Computed values

compound, functional, remark, free energy of adsorption with harmonic vibrational contributions at 200 °C and 10 Pa [eV], free energy of adsorption with harmonic vibrational contributions at 300 °C and 10 Pa [eV], free energy of adsorption with harmonic vibrational contributions at 400 °C and 10 Pa [eV]
"CH3NH2 on the silicon-terminated PtSi(011) surface, Miller index referred to axes b < a < c", r2SCAN+rVV10//rev-vdW-DF2, the same calculation in rev-vdW-DF2 missed its lab check on binding energies, -0.48, -0.23, 0.01
W(110) with adsorbed C2H4, rev-vdW-DF2, this method missed its lab check on binding energies, -0.69, -0.43, -0.17
Ir(211) with adsorbed CH4, r2SCAN+rVV10//rev-vdW-DF2, the same calculation in rev-vdW-DF2 missed its lab check on binding energies, 0.54, 0.72, 0.90
adsorbed MoO2Br on Si-terminated tetragonal MoSi2(112), r2SCAN+rVV10//rev-vdW-DF2, the same calculation in rev-vdW-DF2 missed its lab check on binding energies; the surface itself rearranges, -3.78, -3.48, -3.18
Al(CH3CH(CH2)CH3)Cl2 on the Al-terminated RuAl(100) surface, RPBE//rev-vdW-DF2, the same calculation in rev-vdW-DF2 missed its lab check on binding energies, 0.23, 0.52, 0.81
Al(C2H5)2(EtCp) adsorbed on Al/Ir-terminated IrAl(110), r2SCAN+rVV10//rev-vdW-DF2, the same calculation in rev-vdW-DF2 missed its lab check on binding energies, -2.25, -1.89, -1.54
Rh(211) with adsorbed Al(CH3)Cl2, RPBE//rev-vdW-DF2, "the same calculation in rev-vdW-DF2 missed its lab check on binding energies; some starts fell apart, so it may be short-lived", 0.00, 0.27, 0.54
MoO2Cl adsorbed on Mo(321), rev-vdW-DF2, this method missed its lab check on binding energies, -5.20, -4.90, -4.60
ZrI3 adsorbed on Si-terminated ZrSi2(021) (axes c < a < b), RPBE//rev-vdW-DF2, the same calculation in rev-vdW-DF2 missed its lab check on binding energies, -0.85, -0.56, -0.27
CO2 on Si-terminated Mo5Si3(110), rev-vdW-DF2, this method missed its lab check on binding energies, 0.54, 0.78, 1.02
AlCpI2 adsorbed on Al/Co-terminated CoAl(110), RPBE//rev-vdW-DF2, "the same calculation in rev-vdW-DF2 missed its lab check on binding energies; a bond is so stretched that an adsorbate may be little more than its pieces; close to its periodic image, so may depend on the cell's size", -0.54, -0.22, 0.10
AlCpI2 adsorbed on Al-terminated Al3Ta(110), optB88-vdW//rev-vdW-DF2, the same calculation in rev-vdW-DF2 missed its lab check on binding energies, -1.18, -0.89, -0.61